C(i) in w-aluminum nitride (charge +2, C3v symmetry, atom: the defect's C, with 1 N and 1 Al as neighbours) was studied in r²SCAN, where its ω_E (stiffest axis, all other atoms clamped) equals 1544 1/cm, its Einstein wavenumber along the intermediate principal axis (all other atoms fixed) equals 373 1/cm and its lowest principal Einstein frequency of the atom with the rest of the lattice held fixed equals 372 1/cm.

Within HSE06 ΔSCF on r2SCAN+rVV10 geometries, a surface Zr atom (bonded to 7 O; 1.6 Å below the adsorbate-free surface's top heavy atom) beside reacted H2S (split into SH (on Zr) and H (on O)) on hydroxylated monoclinic ZrO2(-111) surface (4.5 bridging OH/nm²) (coverage 0.75 per nm²) (remark: its lab check passed, but had no case like this; other products may be lower; less sure for a transition metal in a compound) is found to have a Zr 3d5/2 CLS relative to the substrate component of -0.22 eV.

The reaction O-H* + MoO2Cl2 → O-MoO2Cl* + HCl on Co native oxide surface model: wurtzite CoO(0001), 5.7 OH/nm², all bridging (1.40 nm² cell) was studied in r2SCAN+rVV10 (remark: not checked against measurements), where its reaction energy between isolated reactants and isolated products, surface annealed equals -1.61 eV.

Within r2SCAN+rVV10, one Pt atom on free-standing monolayer 1H-MoSe2 with a vacancy of one Mo and three of its Se neighbours (cut from the upper face) (where it lands from below) (remark: this method missed its lab check) is found to have a signed height from the midplane of the layer, positive above of 0.11 Å.